compound  system  method  remark  shortest Sn-N bond distance [angstrom]  length of the longest tin–nitrogen bond [angstrom]  vertical offset Δz from the highest non-H atom of the pre-adsorption surface [angstrom]
pristine p(2×2)-reconstructed Si(100) with buckled dimers  Sn atom (bonded to 4 N) of intact adsorbed Sn(NMe2)4, 0.85 nm⁻² coverage  r²SCAN+rVV10  at best metastable, as a reacted form is lower  2.04  2.29  2.6